Simulation summary

Task: estimate the HSE06 result for Cd substituting for Zn in MgZnSn in Cmc21 (1 in 8).
Answer: density of electronic states g(E) within roughly 0.4 eV on either side of the Fermi level 0.208 states/eV per atom